La1 Os3 Si2 (P6/mmm, no. 191), +2% axial strain in the [112̄0] direction; PBEsol; uniaxial stress (+ tensile, − compressive) 3.006 GPa
Se7 Ta2 Te1 W2 (P1, no. 1), +0.8% axial strain in the [001] direction; r²SCAN+D3(BJ); uniaxial stress (+ tensile, − compressive) 1.105 GPa
In2Ga3Sb5 (Imm2), -3.6% uniaxial strain along [100]; optB88-vdW; uniaxial stress (+ tensile, − compressive) -2.332 GPa
B1 Fe1 (Pnma, no. 62), -3% axial strain in the [100] direction; PBEsol (remark: doubtful); uniaxial stress (+ tensile, − compressive) -4.998 GPa
Ca2 Cd6 Ge1 Si1 (P4mm, no. 99), -1.6% axial strain in the [001] direction; PBEsol; uniaxial stress (+ tensile, − compressive) -1.190 GPa
Li2 Pb1 Sn1 (P4/mmm, no. 123), +3% axial strain in the [110] direction; vdW-DF-cx; uniaxial stress (+ tensile, − compressive) 1.114 GPa
Ga1 In5 N6 (P31m, no. 157), uniaxial strain ∥ [11̄00]: +3%, transverse dimensions constant; LDA; uniaxial stress (+ tensile, − compressive) 6.911 GPa
Co9 Nb1 Ta1 Ti1 (Amm2, no. 38), +1% axial strain in the [100] direction; PBE; uniaxial stress (+ tensile, − compressive) 1.653 GPa
BiCuSeO (P4/nmm), +0.8% uniaxial strain along [100]; PBE (remark: doubtful); uniaxial stress (+ tensile, − compressive) 0.835 GPa
Co3 Rh3 W2 (Amm2, no. 38), uniaxial strain ∥ [001]: +3%, transverse dimensions constant; SevenNet-l3i5 (machine-learned potential); uniaxial stress (+ tensile, − compressive) 7.406 GPa
Fe1 Te2 Zr6 (P6̄2m, no. 189), uniaxial strain ∥ [11̄00]: +3%, transverse dimensions constant; PBEsol (remark: doubtful); uniaxial stress (+ tensile, − compressive) 5.688 GPa
Al1 Cu2 In1 O4 (P6̄m2, no. 187), uniaxial strain ∥ [0001]: +2%, transverse dimensions constant; PBEsol; uniaxial stress (+ tensile, − compressive) 8.536 GPa
Ag5 Au1 In2 (C222, no. 21), +1.6% axial strain in the [010] direction; PBEsol; uniaxial stress (+ tensile, − compressive) 1.016 GPa
Cu1 Hf1 N2 (P3m1, no. 156), -3% axial strain in the [0001] direction; LDA (remark: doubtful); uniaxial stress (+ tensile, − compressive) -9.545 GPa
ZrSiTe (P4/nmm), -3% uniaxial strain along [110]; LDA; uniaxial stress (+ tensile, − compressive) -6.399 GPa
ordered Sc₀.₅In₀.₅N (C2/m, no. 12), uniaxial strain ∥ [001]: +2.4%, transverse dimensions constant; PBE; uniaxial stress (+ tensile, − compressive) 7.104 GPa
ordered GeTe₀.₅Se₀.₅ (Pmc2₁, no. 26), -3.6% axial strain in the [100] direction; rev-vdW-DF2; uniaxial stress (+ tensile, − compressive) -1.591 GPa
Co3 Cu1 Ni1 (R3m, no. 160), +0.8% axial strain in the [0001] direction; PBEsol (remark: doubtful); uniaxial stress (+ tensile, − compressive) 2.765 GPa
BiSbTe3 (P2/m), +1% uniaxial strain along [010]; PBE+D3(BJ); uniaxial stress (+ tensile, − compressive) 0.523 GPa
ScAlO₃ perovskite, uniaxial strain ∥ [001]: +3%, transverse dimensions constant; PBEsol; uniaxial stress (+ tensile, − compressive) 11.14 GPa
Ba2 Cu1 Hg1 O4 (P4/mmm, no. 123), +0.5% axial strain in the [100] direction; PBEsol (remark: doubtful); uniaxial stress (+ tensile, − compressive) 0.566 GPa
Ge1 N4 Si2 (Pm, no. 6), uniaxial strain ∥ [100]: +1.5%, transverse dimensions constant; PBE; uniaxial stress (+ tensile, − compressive) 5.126 GPa
ordered Si₀.₅Ge₂.₅N₄ (Pm, no. 6), uniaxial strain ∥ [010]: -1.5%, transverse dimensions constant; PBEsol; uniaxial stress (+ tensile, − compressive) -6.716 GPa
ordered Ge₁.₅Si₁.₅N₄ (R3, no. 146), -2.4% axial strain in the [0001] direction; PBEsol; uniaxial stress (+ tensile, − compressive) -10.45 GPa
C15 ZrZn2 (Fd-3m), -1% uniaxial strain along [001]; PBEsol (remark: doubtful); uniaxial stress (+ tensile, − compressive) -1.712 GPa
B2 C6 Cs1 (Amm2, no. 38), +0.8% axial strain in the [010] direction; PBE; uniaxial stress (+ tensile, − compressive) 2.113 GPa
tetragonal CrB (I4₁/amd, no. 141), -0.5% axial strain in the [100] direction; PBEsol (remark: doubtful); uniaxial stress (+ tensile, − compressive) -2.849 GPa
Co2 P2 Sr1 (I4/mmm, no. 139), +1.6% axial strain in the [001] direction; PBEsol (remark: doubtful); uniaxial stress (+ tensile, − compressive) 0.658 GPa
β-Si3N4 (P63/m), +3% uniaxial strain along [11-20]; PBE; uniaxial stress (+ tensile, − compressive) 9.579 GPa
Ga2 Y1 (P6/mmm, no. 191), +1.5% axial strain in the [0001] direction; PBEsol (remark: doubtful: two programs disagree under PBEsol); uniaxial stress (+ tensile, − compressive) 1.506 GPa
Cd1 Pb3 Se1 Te3 (Pmmm, no. 47), uniaxial strain ∥ [010]: -3.6%, transverse dimensions constant; LDA; uniaxial stress (+ tensile, − compressive) -5.740 GPa
Mo1 Se1 Te3 Ti1 (P3m1, no. 156), uniaxial strain ∥ [112̄0]: -4.5%, transverse dimensions constant; rev-vdW-DF2; uniaxial stress (+ tensile, − compressive) -3.755 GPa